Calculated properties

monoclinic Ga₃AgLa₂ (space group Cm, #8) | r²SCAN | ⟨d_NN⟩ (Ga site, 10-fold coordination) 3.089 Å